Calculated properties

Calculations on Cd substituting for Tl (site 2 of 2) in YTl2InBr6 (R3) (1 in 6) with r²SCAN yield a substitution energy of 1.54 eV.
Calculations on the point defect Zn_Ga in Sc4PdAu2Ga (R-3m) (1 out of 4) with r²SCAN yield a substitution energy of 0.42 eV.
With WC, we obtain for the point defect La_Sr in SrMg2Au (Cmcm) (1 out of 8) (remark: doubtful: it includes the strain energy of another functional's geometry) a substitution energy of 0.01 eV.
Calculations on the point defect Sb_S in Fr2MgS2 (Ibam) (1 out of 12) with GGA-PBEsol yield a substitution energy of 3.17 eV.
Calculations on the point defect Pb_Tl in CaTl2O4 (Cmcm) (1 out of 12) with r2SCAN+rVV10 yield a substitution energy of -0.55 eV.
With GGA-PBEsol, we obtain for Lu substituting for Zr in ZrV2O7 (Pa-3) (1 in 4) a substitution energy of 2.44 eV.
With DFT-LDA, we obtain for the point defect Ni_Si in Sc3Si2 (P4/mbm) (1 out of 12) (remark: doubtful: it includes the strain energy of another functional's geometry) a substitution energy of 1.11 eV.
With HSE, we obtain for the point defect Al_Si (site 2 of 3) in beta′-Mg9Si5 (1 out of 10) a substitution energy of 0.75 eV.